Simulation summary

- CaIrInSn (C2/m, no. 12): r2SCAN formation energy -0.60 eV/atom
- MgPd₃ (Pmmn, no. 59): r2SCAN permittivity at 633 nm (ε1) -4.2, permittivity at 633 nm (ε2) 20
- Nd₃SbO₇ (Cmcm, no. 63): HSE06 (remark: 4f levels left out) calculated band gap 4.63 eV
- Sr₂FeTaO₆ (Fm3̄m, no. 225): r2SCAN+U field gradient Vzz (O) 1.97 ×10²¹ V/m², field gradient's asymmetry (O) 0.00, quadrupole coupling size (O) 1.22 MHz, highest NQR line (O) 0.367 MHz